When m-ZrO2 (space group P21/c) with uncompensated oxygen vacancies at 3.12% of oxygen sites (pseudomorphic to the polar phase's (111) plane biaxially strained by +2%, adopting its own minimum-energy orientation, Zr32O62 cell) is calculated with r²SCAN (remark: not checked against measurements), the pseudocubic short-axis length is 4.978 Å, the length of the middle pseudocubic axis is 5.142 Å and the largest of the three pseudocubic cell lengths is 5.350 Å.
When monoclinic HfO2, space group P21/c, with Sn substituted on 6.25% of the cation sublattice (epitaxial constraint: polar phase (111), biaxial strain -2%, orientation of lowest energy for this phase, 1 SQS, Hf30Sn2O64) is calculated with PBEsol (remark: not checked against measurements; the monoclinic phase is strongly distorted), the pseudocubic short-axis length is 5.018 Å, the length of the middle pseudocubic axis is 5.141 Å and the largest of the three pseudocubic cell lengths is 5.347 Å.
We ran r2SCAN+rVV10 on Sn-doped tetragonal HfO2 (P42/nmc) with 12.5% of the cation sites substituted (fully relaxed, single Hf28Sn4O64 SQS) (remark: not checked against measurements; the tetragonal cell is distorted, and is tetragonal only on average) and found that its pseudocubic short-axis length is 5.057 Å, its length of the middle pseudocubic axis is 5.063 Å and its largest of the three pseudocubic cell lengths is 5.226 Å.
When Ce-alloyed polar Pca2₁ Hf0.5Zr0.5O2 with Ce on 6.25% of cation sites (epitaxial constraint: polar phase (001), biaxial strain +2%, orientation of lowest energy for this phase, 1 SQS, Hf15Zr15Ce2O64) is calculated with LDA (remark: not checked against measurements), the pseudocubic short-axis length is 4.956 Å, the length of the middle pseudocubic axis is 5.125 Å and the largest of the three pseudocubic cell lengths is 5.319 Å.